DFT results

formula	space group	method	remark	computed offset of the absorption onset above the band gap [eV]	threshold energy for direct absorption of 10 per micrometer [eV]	absorption coefficient at 589 nm from direct transitions [per μm]	ideal solar cell efficiency for a 0.5 μm thick absorber with direct absorption only [%]
Cs2CuI8	P-1	r2SCAN+rVV10 shifted to the HSE06 gap	-	0.09	1.27	9.2	29.7
In₇Te₁₀	R32	r2SCAN+rVV10 shifted to the HSE06 gap	-	0.08	2.56	3.9	25.0
BiSc₂NbO₈	Cmmm	r2SCAN shifted to the HSE06 gap	-	0.64	3.89	0.064	10.0
Fr₄HgBi₂	R3̄m	r2SCAN shifted to the HSE06 gap + SOC	-	0.66	1.57	22	7.2
C₁₂H₈Ag₂N₈O₆	C2/c	r2SCAN+rVV10 shifted to the HSE06 gap	-	0.04	3.21	0.00	13.2
GeH₃SCl₃	Cm	r2SCAN+rVV10 shifted to the HSE06 gap	-	0.02	3.38	0.00	7.5
Na₄LiNp₃N₈	R3̄m	r2SCAN shifted to the HSE06 gap	-	0.17	2.41	4.6	21.0
Li₂CeAcSe₄	P2/m	r2SCAN+rVV10 shifted to the HSE06 gap	-	0.29	4.46	0.00	5.3
MgSb4Se7	C2/m	r2SCAN+rVV10 shifted to the HSE06 gap	-	0.24	1.31	39	21.1
NbVCo₂Sn₂	Pm	r2SCAN shifted to the HSE06 gap	-	0.41	1.87	73	21.5
BaCaTi₂N₄	P4mm	r2SCAN shifted to the HSE06 gap	-	0.15	3.04	8.1	21.5
ErCuW₂O₈	P1̄	r2SCAN shifted to the HSE06 gap	4f levels left out	0.20	3.03	0.00	10.1